Computed values

Al7BN8 (Cm), N on the Al site, Wyckoff site 4b, x = 0.26, y = 0.25, z = 0.51
functional: r²SCAN with HSE06 band edges
remark: further charges may be stable
(-/2-) level relative to the valence band maximum: 4.31 eV
(-/2-) level's depth below the conduction band minimum: 0.78 eV